Calculated properties

* B2(a) → 2 B(a) step on an Al3Ti(110) slab with Al termination: harmonic transition-state theory on rev-vdW-DF2 (remark: this method missed its lab check on barriers; the surface itself rearranges; the saddle has no imaginary mode on a rigid slab; a lower path, on which other bonds change too, may exist) log10 of the site-normalized backward rate constant in s⁻¹ at unit coverages, 300 °C 9.5
* *AlI2 + *CoCl2 → *AlClI2 + *CoCl on the mixed Al/Co-terminated CoAl(110) surface: harmonic transition-state theory on r2SCAN+rVV10//rev-vdW-DF2 (remark: the same calculation in rev-vdW-DF2 missed its lab check on barriers; an adsorbate has partly split; the energy of spin polarization is rev-vdW-DF2's; the program warned about an electronic state; close to its periodic image, so may depend on the cell's size; may be too high, as its change with spin is borrowed; only an estimate, as no saddle converged; the slab's lower magnetic state isn't used; further bonds break past the saddle) log10 of the site-normalized backward rate constant in s⁻¹ at unit coverages, 300 °C 7.3
* Mo(110): AlH2(N(CH3)2)* -> AlH(N(CH3)2)* + H*: harmonic transition-state theory on RPBE//rev-vdW-DF2 (remark: a bond is so stretched that an adsorbate may be little more than its pieces) log10 of the site-normalized backward rate constant in s⁻¹ at unit coverages, 300 °C 10.4
* cleavage of chlorine from surface-bound Si2Cl6, with SiCl2SiCl3 and Cl both staying adsorbed, on Mo3Si(110) terminated by silicon: harmonic transition-state theory on RPBE//rev-vdW-DF2 (remark: DFT didn't follow the whole path) log10 of the site-normalized backward rate constant in s⁻¹ at unit coverages, 300 °C 0.1, log₁₀ of the surface reaction probability per collision from the gas phase at 300 °C -14.8
* formation of HBr* and Al* from AlBr* and H* on the Al-terminated Al3Ta (110) facet: harmonic transition-state theory on RPBE//rev-vdW-DF2 (remark: only an estimate, as no saddle converged) log10 of the site-normalized backward rate constant in s⁻¹ at unit coverages, 300 °C 11.9
* the reaction SiCl2I2* → SiClI2* + Cl* on Si-terminated tetragonal WSi2(112): harmonic transition-state theory on optB88-vdW//rev-vdW-DF2 (remark: the same calculation in rev-vdW-DF2 missed its lab check on barriers; further bonds break past the saddle) log10 of the site-normalized backward rate constant in s⁻¹ at unit coverages, 300 °C 1.3, log₁₀ of the surface reaction probability per collision from the gas phase at 300 °C 0.0
* the reaction CF2O* → CFO* + F* on Ir(111): harmonic transition-state theory on RPBE//rev-vdW-DF2 log10 of the site-normalized backward rate constant in s⁻¹ at unit coverages, 300 °C 5.2, log₁₀ of the surface reaction probability per collision from the gas phase at 300 °C -9.3
* reaction Al(MeCp)I2* → Al(MeCp)I* + I* on Al/Sc-terminated Al3Sc(111): harmonic transition-state theory on rev-vdW-DF2 (remark: this method missed its lab check on barriers; an adsorbate has partly split) log10 of the site-normalized backward rate constant in s⁻¹ at unit coverages, 300 °C 10.2
* CH2NH_ad → CHNH_ad + H_ad on TiSi2(021) (C49 phase, Si termination, axes b > c > a): harmonic transition-state theory on RPBE//rev-vdW-DF2 log10 of the site-normalized backward rate constant in s⁻¹ at unit coverages, 300 °C 5.8, log₁₀ of the surface reaction probability per collision from the gas phase at 300 °C -2.6
* reaction HF* + O* → OH* + F* on Al-terminated θ-CuAl2(001): harmonic transition-state theory on optB88-vdW//rev-vdW-DF2 (remark: the same calculation in rev-vdW-DF2 missed its lab check on barriers) log10 of the site-normalized backward rate constant in s⁻¹ at unit coverages, 300 °C 0.7
* reaction Ti(CH3CH(CH3)O)2N* + H* → Ti(CH3CH(CH3)O)N* + CH3CH(CH3)OH* on N/Ti-terminated TiN(100): harmonic transition-state theory on RPBE//rev-vdW-DF2 (remark: the saddle is only one stage's, and another may be higher; a lower minimum than the products' lies just after the saddle; DFT didn't follow the whole path) log10 of the site-normalized backward rate constant in s⁻¹ at unit coverages, 300 °C 9.8
* MoO(NH3)Cl2* → MoOCl2* + NH3* on the Mo/N-terminated β-Mo2N(001) surface: harmonic transition-state theory on optB88-vdW//rev-vdW-DF2 (remark: the same calculation in rev-vdW-DF2 missed its lab check on barriers; the program warned about an electronic state) log10 of the site-normalized backward rate constant in s⁻¹ at unit coverages, 300 °C 6.8
* the reaction Zn(Me-amd)(C2H5)* → Zn(C2H5)* + Me-amd* on Cu(111), Me-amd: N,N'-dimethylacetamidinate: harmonic transition-state theory on optB88-vdW//rev-vdW-DF2 (remark: the same calculation in rev-vdW-DF2 missed its lab check on barriers; no saddle, as the path falls straight to the products; a reactant or product has no intact minimum) log10 of the site-normalized backward rate constant in s⁻¹ at unit coverages, 300 °C 11.7
* CH2C(CH2)NCHC dissociation into CH2C(CH2)N and CHC on the Ni-terminated (100) surface of δ-Ni2Si (lattice axes b < a < c): harmonic transition-state theory on RPBE//rev-vdW-DF2 log10 of the site-normalized backward rate constant in s⁻¹ at unit coverages, 300 °C 1.5
* the reaction Si2H6* → 2 SiH3* on Si-terminated CoSi2(111): harmonic transition-state theory on r2SCAN+rVV10//rev-vdW-DF2 (remark: the same calculation in rev-vdW-DF2 missed its lab check on barriers) log10 of the site-normalized backward rate constant in s⁻¹ at unit coverages, 300 °C -9.3, log₁₀ of the surface reaction probability per collision from the gas phase at 300 °C -7.1
* dissociation of adsorbed Al(C2H5)2(acac) into adsorbed Al(C2H5)2 and adsorbed acac on Al/Rh-terminated RhAl(110), acac: acetylacetonate: harmonic transition-state theory on RPBE//rev-vdW-DF2 (remark: only an estimate, as no saddle converged) log10 of the site-normalized backward rate constant in s⁻¹ at unit coverages, 300 °C 7.7, log₁₀ of the surface reaction probability per collision from the gas phase at 300 °C -23.4